DFT results

Compound	System	Method	Remark	Result
gadolinium substituted on the hafnium site at the 180° domain wall on (110) in ferroelectric Pca2_1 Hf0.5Zr0.5O2	reversed tetragonal distortion with in-register polar layers, layered cation order alternating along c, q = -1, site (0, 0, 0) of the nonpolar parent cell, 74 Å² of wall per defect, wall motion via oxygen crossing the cation plane	r²SCAN on r²SCAN+rVV10 geometries	not checked against measurements; depends on the cell's width; uncorrected for its images' field, which can attract the wall	largest overall uphill energy for the domain wall to get past the defect, easier of the two directions 0.345 eV; maximum cumulative energy rise as the domain wall passes the defect, harder direction 0.396 eV
Mn in place of Ti paired with a vacancy of O at the head-to-tail 90° domain wall on (101) in tetragonal PbTiO3	charge 0, defect at non-polar parent-cell positions (0.5, 0.5, 0.5) and (0.5, 0.5, 0), wall coverage one defect per 89 Å²	r²SCAN+rVV10	not checked against measurements; a lower bound	largest overall uphill energy for the domain wall to get past the defect, easier of the two directions 0.359 eV; maximum cumulative energy rise as the domain wall passes the defect, harder direction 0.389 eV; energy barrier for moving the defect-free domain wall over the same wall area 0.043 eV
lanthanum replacing hafnium paired with a vacancy of oxygen at the 180-degree domain wall on (100) in polar orthorhombic (Pca21) HfO2	tetragonal pattern reversed, polar layers in register, charge +1, defect at (0, 0, 0) and (-0.25, -0.25, 0.25) in the non-polar parent cell, 3-fold O site, one defect per 51 Å² of wall, wall moving with O crossing the cation plane	HSE06 on r²SCAN+rVV10 geometries	not checked against measurements; the wall slides freely from some places; a well on the path isn't counted; uncorrected for its images' field, which can attract the wall	largest overall uphill energy for the domain wall to get past the defect, easier of the two directions 1.283 eV; maximum cumulative energy rise as the domain wall passes the defect, harder direction 1.407 eV
vacant O site at the 180° domain wall lying in the (010) plane of the polar o-phase (Pca2₁) of HfO2	with the tetragonal pattern kept and the polar layers in register, at +1% biaxial strain across the polar axis, charge 0, defect at (0.25, 0.75, 0.25) of the non-polar parent's cell, 3-fold O site, one defect per 53 Å² of wall, wall moving with oxygen staying in its cation tetrahedron	LDA on r²SCAN+rVV10 geometries	not checked against measurements	largest overall uphill energy for the domain wall to get past the defect, easier of the two directions 0.309 eV; maximum cumulative energy rise as the domain wall passes the defect, harder direction 0.311 eV
Mg in place of Hf at the 180° domain wall on (010) in polar orthorhombic (Pca21) HfO2	with the tetragonal pattern kept and the polar layers in register, charge -2, defect at (0, 0, 0) of the non-polar parent's cell, one defect per 53 Å² of wall, wall moving with oxygen staying in its cation tetrahedron	LDA on r²SCAN+rVV10 geometries	not checked against measurements; uncorrected for its images' field, which can attract the wall	largest overall uphill energy for the domain wall to get past the defect, easier of the two directions 0.450 eV; maximum cumulative energy rise as the domain wall passes the defect, harder direction 0.473 eV